Crystal & Symmetry & Method & Result \\
\hline
La$_2$Zn$_7$Ga & P$\bar{4}$m2, No. 115 & DFT-r2SCAN & states at the Fermi level 0.53 per eV per atom \\
BaPdSn$_2$ & R$\bar{3}$m, No. 166 & DFT-r2SCAN & states at the Fermi level per eV per atom of its element (Ba 5d) 0.53; states at the Fermi level per eV per atom of its element (Pd 4d) 0.12; states at the Fermi level per eV per atom of its element (Sn 5s) 0.016; states at the Fermi level per eV per atom of its element (Sn 5p) 0.32 \\
FeNi$_6$Ge & P4/mmm, No. 123 & DFT-r2SCAN & elastic constant (C11) 303 GPa; elastic constant (C12) 167 GPa; elastic constant (C13) 165 GPa; elastic constant (C33) 293 GPa; elastic constant (C44) 129 GPa; elastic constant (C66) 130 GPa \\
Li2UHf2Se6 & C2/m & DFT-r2SCAN & states at the Fermi level 0.30 per eV per atom \\
Ta$_2$Al$_3$ & Fdd2, No. 43 & DFT-r2SCAN & resistivity times mean free path along worst axis 20.3 ×10⁻¹⁶ Ω m² \\
BaCrCoP2 & I-4m2 & DFT-r2SCAN & mean interband ε2 from 800 to 2500 nm 14 \\
CsBa(O$_2$)$_2$ & I4$_1$/amd, No. 141 & DFT-r2SCAN & magnetisation 0.096 T; spin polarisation at Fermi level -100 % \\
HfZrInC & P-6m2 & DFT-r2SCAN & volume 18.0 Å³/atom \\